Calculated properties

## Co2Pt4CuAl (010) surface [Cm], 5.4 Å thick film
HSE results
workfunction: 4.67 eV